formula  case  method  remark  specific resistance, ↑ spin channel only [fΩ m²]  AR_↓ [fΩ m²]
Ru at the Σ5 (210)[001] symmetric tilt grain boundary in fcc Cu  substituting for Cu, 7.0 solute atoms per nm²  LDA + Landauer transport  the same calculation in r2SCAN missed its lab check on pure metals' clean boundaries; what a magnetic solute adds depends strongly on the functional; the functionals differ on the solute's moment; may not be converged; its magnetic state is unsure  1.47  1.57